First-principles data

PBEsol predicts that a neutral Na vacancy (site 2 of 2) in Na2MnSiO4 (Pc) (32-atom cell, from the pure elements) has an E_form of 2.35 eV.
HSE06 gives a neutral missing Sr atom in Ag₂Al₅Sr (Immm) (relative to the pure elements, supercell of 32 atoms) (remark: doubtful: it includes the strain energy of another functional's geometry) an E_form of 2.98 eV.
r2SCAN predicts that a neutral missing O atom (site 2 of 3) in Hf₃O₈Sn (C2/m) (relative to the pure elements, supercell of 36 atoms) has an E_form of 4.98 eV.
HSE06 gives a neutral missing Zn atom in AuZn₄Zr (P6/mmm) (relative to the pure elements, supercell of 36 atoms) (remark: doubtful: it includes the strain energy of another functional's geometry) an E_form of 0.27 eV.
PBEsol gives a neutral Mg vacancy in CaMg2Au2 (P4/mmm) (30-atom cell, from the pure elements) an E_form of 0.78 eV.
SevenNet-l3i5+D3(BJ) (machine-learned potential) gives a neutral missing Sn atom (site 3 of 5) in ordered Sn₀.₃₁₂₅Ge₀.₃₁₂₅Si₀.₃₇₅ (P1) (relative to the pure elements, supercell of 32 atoms) an E_form of 0.95 eV.
SOGGA gives a neutral missing O atom (4-fold site) in Mg₂O₇V₂ (C2/m) (relative to the pure elements, supercell of 33 atoms) (remark: doubtful: it includes the strain energy of another functional's geometry) an E_form of 4.81 eV.
WC gives a neutral missing Ca atom in CaF₆Zr (Cmme) (relative to the pure elements, supercell of 32 atoms) (remark: doubtful: it includes the strain energy of another functional's geometry) an E_form of 14.32 eV.
PET-OMat-S (machine-learned potential) predicts that a neutral Ga interstitial in InGa5Al2Sb8 (P1) (32-atom cell, from the pure elements) has an E_form of 0.90 eV.
r2SCAN predicts that a neutral missing Rh atom in a sheet of BrRhTe (relative to the pure elements, supercell of 36 atoms) (remark: doubtful: it includes the strain energy of another functional's geometry) has an E_form of 1.89 eV.
PET-OMat-S (machine-learned potential) gives a neutral Fe-on-Sn antisite defect in Al₃FeSn₂Y₃ (P-62m) (relative to the pure elements, supercell of 27 atoms) an E_form of 2.17 eV.
r2SCAN+D3(BJ) predicts that a neutral Ga vacancy (site 6 of 6) in Ga6Se5S (P3m1) (36-atom cell, from the pure elements) has an E_form of 3.08 eV.
PBEsol gives a neutral N self-interstitial in F₃N₂OSr₆ (C2/m) (relative to the pure elements, supercell of 36 atoms) an E_form of -2.57 eV.
MACE-MPA-0 (machine-learned potential) predicts that a neutral C interstitial in BaZnBiSb (C2/m) (32-atom cell, from the pure elements) has an E_form of 3.89 eV.
PBEsol gives a neutral O interstitial in Ta14WMo (P4/mmm) (32-atom cell, from the pure elements) an E_form of -3.44 eV.
HSE06 gives a neutral missing Ca atom (site 5 of 5) in Ca₅MnP₄ (Cm) (relative to the pure elements, supercell of 30 atoms) (remark: not the ground state; doubtful: it includes the strain energy of another functional's geometry) an E_form of 4.05 eV.
HSE06 predicts that a neutral Hf-on-Rh antisite defect in HfPRh (P31m) (relative to the pure elements, supercell of 27 atoms) (remark: doubtful: it includes the strain energy of another functional's geometry) has an E_form of 1.88 eV.
PET-OMAD-S (machine-learned potential) gives a neutral missing Sn atom in Heusler Ru₂SnZr (relative to the pure elements, supercell of 32 atoms) an E_form of 4.68 eV.
PBEsol predicts that a neutral S-on-Se antisite defect (site 1 of 3) in ordered Sc₂S₀.₅Se₂.₅ (C2/m) (relative to the pure elements, supercell of 30 atoms) has an E_form of -0.38 eV.
HSE06 predicts that a neutral missing Zr atom (next to 1 N) in CNNb₂Zr₂ (P4mm) (relative to the pure elements, supercell of 24 atoms) (remark: doubtful: it includes the strain energy of another functional's geometry) has an E_form of 3.26 eV.
HSE06 predicts that a neutral As-on-P antisite defect in AsCa₂MgP (Cmc2₁) (relative to the pure elements, supercell of 30 atoms) (remark: doubtful: it includes the strain energy of another functional's geometry) has an E_form of -0.07 eV.
r2SCAN-L predicts that a neutral Mg vacancy in SrMgAl3 (I-4m2) (45-atom cell, from the pure elements) (remark: doubtful: it includes the strain energy of another functional's geometry) has an E_form of 1.18 eV.
r2SCAN gives a neutral missing Au atom (next to 8 Au, 2 Ga and 2 Zn) in Au₆GaZn (C2/m) (relative to the pure elements, supercell of 32 atoms) (remark: doubtful: it includes the strain energy of another functional's geometry) an E_form of 0.11 eV.
HSE06 gives a neutral La-on-Ca antisite in CaLaZn (I4mm) (27-atom cell, from the pure elements) (remark: doubtful: it includes the strain energy of another functional's geometry) an E_form of -0.19 eV.